DFT results

Formula	System	Theory	Remark	Result
Ir in place of one W atom 5.1 Å below the Si-terminated tetragonal WSi2(112) surface	-	rev-vdW-DF2	-	height of the iridium atom over the uppermost atoms of the pristine surface -5.10 Å; displacement Δr of Ir from its nominal lattice site 0.02 Å; shortest Ir–Si distance 2.63 Å; shortest Ir–W distance 3.16 Å; Bader effective charge of Ir -1.12 e; maximum displacement of the host atoms 0.14 Å
amorphous In-Ga-Zn oxide (In:Ga:Zn = 2:3:1)	O atom (bonded to 3 Ga; 3.09 Å from the defect) at an O vacancy with one H 2.1 Å away (charge -1; as H on metal; the missing O was bonded to 1 In and 2 Ga; the metals nearest to the vacant site are Ga at 1.6 Å, Ga at 1.6 Å, In at 2.3 Å, Ga at 3.5 Å and Ga at 3.8 Å)	HSE06 on r²SCAN geometries	such values missed their lab check; a learned potential made the glass; metals trap two of the electrons, and in HSE06 such forms are almost never as stable as charge +1	nuclear quadrupole coupling constant C_Q of ¹⁷O 5.73 MHz